When gaseous VOCl3 (name: trichlorooxovanadium) is calculated with ωB97X-D3(BJ), the r(V-O) is 1.531 angstrom, the center–ligand internuclear distance R(V–Cl) is 2.125 angstrom, the Cl–V–Cl valence angle is 111 degrees and the Cl–V–O interatomic angle is 108 degrees.
When gaseous VOF2⁺ (singlet, cation of: difluorooxovanadium) is calculated with ωB97X-D3(BJ), the r(V-O) is 1.508 angstrom, the center–ligand internuclear distance R(V–F) is 1.671 angstrom, the F–V–F valence angle is 118 degrees and the F–V–O interatomic angle is 109 degrees.
When gaseous VOBr3⁻ (doublet, anion of: tribromooxovanadium) is calculated with ωB97X-D3(BJ), the r(V-O) is 1.554 angstrom, the center–ligand internuclear distance R(V–Br) is 2.406 angstrom, the minimum Br-V-Br angle is 104 degrees, the largest ∠Br–V–Br is 114 degrees, the smallest ∠(Br–V–O) is 106 degrees and the maximum bond angle θ(Br-V-O) is 113 degrees.
We ran ωB97X-D3(BJ) on gaseous VOCl⁻ (quartet, anion of: chlorooxovanadium) and found that its r(V-O) is 1.627 angstrom, its r(V-Cl) is 2.343 angstrom and its Cl–V–O interatomic angle is 142 degrees.